- B2 CuPd, -1.5% (111) biaxial strain: PET-OMAD-S (machine-learned potential) strain energy 6.480 meV per atom, mean in-plane normal stress in the tension-positive convention -5.457 GPa
- PtSSe3Zr (space group P3m1), +2.25% (0001) biaxial strain: SCAN+rVV10 strain energy 11.96 meV per atom, mean in-plane normal stress in the tension-positive convention 3.695 GPa
- AlCuSe4Sn (space group I-4), -1% (001) biaxial strain: DFT (LDA) strain energy 0.960 meV per atom, mean in-plane normal stress in the tension-positive convention -0.621 GPa
- BBaFO3Zn (space group P-6), +3% biaxial strain parallel to (11-20), zero out-of-plane strain: PET-MAD-S 1.6 (machine-learned potential) strain energy 13.74 meV per atom, mean in-plane normal stress in the tension-positive convention 4.998 GPa
- ZrWCoSi2 (space group I-4m2), +3% biaxial strain in the (110) plane, other dimensions held: SevenNet-l3i5 (machine-learned potential) strain energy 33.12 meV per atom, mean in-plane normal stress in the tension-positive convention 10.57 GPa
- Cu2SnTe3 (space group Imm2), +2% (010) biaxial strain: PET-OMAD-S (machine-learned potential) strain energy 6.045 meV per atom, mean in-plane normal stress in the tension-positive convention 1.691 GPa
- TaP (tantalum phosphide) (space group I4_1md), uniaxial [110] strain of -2.4%: DFT-PBEsol strain energy 12.24 meV per atom, uniaxial stress (tension positive) -10.57 GPa
- rock-salt yttrium nitride (space group Fm-3m), uniaxial [001] strain of +1.5%: DFT-PBEsol strain energy 2.880 meV per atom, uniaxial stress (tension positive) 4.364 GPa
- ordered TlCd0.5Zn0.5F3 (space group P4/mmm), +1.2% (001) biaxial strain: DFT (r2SCAN) strain energy 1.868 meV per atom, mean in-plane normal stress in the tension-positive convention 1.558 GPa
- CoCu5 (space group P4/mmm), uniaxial [001] strain of +2.25%: MEAM (force field) strain energy 1.676 meV per atom, uniaxial stress (tension positive) 2.065 GPa
- PbSi2Sn3 (space group Imm2), +3.6% (100) biaxial strain: PET-OMat-S (machine-learned potential) strain energy 17.98 meV per atom, mean in-plane normal stress in the tension-positive convention 2.352 GPa
- AlGaN3Sc (space group Imm2), uniaxial [010] strain of -1.5%: SCAN+rVV10 strain energy 2.263 meV per atom, uniaxial stress (tension positive) -4.896 GPa
- BeHgS3Zn (space group Imm2), +1.5% biaxial strain parallel to (100), zero out-of-plane strain: r2SCAN+D4 strain energy 4.992 meV per atom, mean in-plane normal stress in the tension-positive convention 2.671 GPa
- MoS4Zr (space group Pmmn), +3.6% [100] uniaxial strain, lateral dimensions fixed: HSE06+D3(BJ) strain energy 13.74 meV per atom, uniaxial stress (tension positive) 6.194 GPa
- TlSbF6 (thallium hexafluoroantimonate) (space group R-3m), +3% shear, axes [1-100] and [11-20]: DFT (r2SCAN) strain energy 0.456 meV per atom, shear stress σs 0.315 GPa
- N3PZn2 (space group Cmc2_1), uniaxial [100] strain of +2%: DFT (r2SCAN) strain energy 3.598 meV per atom, uniaxial stress (tension positive) 5.519 GPa
- TeS2 (space group R-3m), -2% biaxial strain in the (0001) plane: DFT (LDA) strain energy 6.925 meV per atom, mean in-plane normal stress in the tension-positive convention -2.438 GPa
- AsBaISr (space group R3m), -0.8% (11-20) biaxial strain: vdW-DF2 strain energy 0.892 meV per atom, mean in-plane normal stress in the tension-positive convention -0.402 GPa
- W (tungsten) (space group Pm-3n), +1.5% (001) biaxial strain: PET-OMat-S (machine-learned potential) strain energy 14.07 meV per atom, mean in-plane normal stress in the tension-positive convention 8.935 GPa
- BeS2Zn (space group P-4m2), uniaxial [001] strain of -1.5%: DFT-PBEsol strain energy 1.086 meV per atom, uniaxial stress (tension positive) -1.251 GPa
- rutile SnO2 (space group P42/mnm), +0.75% biaxial strain in the (100) plane: PBEsol+D3(BJ)-ATM+SOC strain energy 1.083 meV per atom, mean in-plane normal stress in the tension-positive convention 1.923 GPa
- W3MoSe8 (space group P-6m2), +2.4% biaxial strain in the (0001) plane: GFN1-xTB (tight binding) (remark: doubtful: it relaxed to a cell whose proportions differ from the given one's by over 8%) strain energy 12.41 meV per atom, mean in-plane normal stress in the tension-positive convention 4.175 GPa
- α-O4SnW, +0.75% (100) biaxial strain: r2SCAN+SOC strain energy 0.918 meV per atom, mean in-plane normal stress in the tension-positive convention 1.395 GPa
- AlCaGaS2Se2 (space group P2_1), -1.6% (010) biaxial strain: DFT-PBEsol strain energy 3.050 meV per atom, mean in-plane normal stress in the tension-positive convention -1.375 GPa